First-principles data

When monoclinic HfS2 (#11) is calculated with DFT-r2SCAN, the conduction-band Fröhlich electron–phonon coupling constant is 0.719, the electron polaron binding energy is 28 meV, the electron effective mass including polaronic renormalisation is 0.49 m0, the hole Fröhlich coupling constant is 0.831, the hole-polaron binding energy Eb is 33 meV and the m_pol (holes) is 0.80 m0.